crystal; space group; theory; vacuum work function [eV]
epsilon-Fe2N(11-21) slab; -; DFT-r2SCAN; 4.52
monoclinic V8MoGe(001) slab; P2/m; DFT-r2SCAN; 4.28